Computed values

Task: estimate the PBE0-D3(BJ)//ωB97X-D3(BJ) result for dissociative electron ionisation of an isolated SF2Cl molecule giving neutral SFCl, F⁺ and 2 outgoing electrons (remark: not checked against measurements).
Answer: thermochemical threshold energy at 0 K 19.68 eV

Task: estimate the ωB97M-V//ωB97X-D3(BJ) result for Br atom loss from the rearranged gas-phase CHClBrI⁺ ion to give CHClI⁺ (remark: not checked against measurements).
Answer: dissociation energy at 0 K 0.88 eV